| Formula | Functional | Remark | Distance to the nearest Zn atom (at the easiest hop's saddle) [Å] | Height above the clean surface's outermost atom (at the easiest hop's saddle) [Å] | Bader charge (at the easiest hop's saddle) [e] | Magnitude of its Hirshfeld spin moment (at the easiest hop's saddle) [μB] |
|---|---|---|---|---|---|---|
| one Mo atom adsorbed on two Zn monolayers grown pseudomorphically on Cu(100) | r2SCAN+rVV10 | a lower site may have been missed; functionals disagree on its spin; the added element's arrangement is assumed | 2.50 | 1.41 | 0.35 | 3.60 |